Computed values

1. Al3AsSb2 in P3m1: DFT-PBEsol volume 27.1 Å³/atom
2. ScTa2Fe3 in P4/mmm: r2SCAN+rVV10 magnetic moment 0.20 μB/atom
3. Au2Cu3 in I4/mmm, pressure: 6 GPa: DFT-r2SCAN change in volume -3.455 %
4. P2Se in P2_1/m, (001) biaxial strain, ε_∥ = +1.5%, ε_⊥ = 0: rVV10 calculated band gap 0.00 eV